Formula & Case & Functional & Iridium 4f7/2 electron binding energy below the Fermi level after calibration against a single experimental peak [eV] & Ir 4f7/2 core-level shift with respect to the substrate line [eV] & Initial-state part of BE(Ir 4f7/2) − BE(substrate Ir 4f7/2) [eV] & Ir 4f7/2 core-level shift from the substrate line (final-state part only) [eV] \\
\hline
(111) surface of iridium with 25% of its fcc hollows occupied by oxygen in a 2×2 superstructure & surface Ir atom (bonded to 9 Ir, and to O of the adsorbate; 1.2 Å below the adsorbate-free surface's top heavy atom) beside adsorbed atomic O, adsorbate coverage of 0.98 per nm² & r2SCAN ΔSCF on r2SCAN+rVV10 geometries & 60.47 & -0.34 & -0.37 & 0.03 \\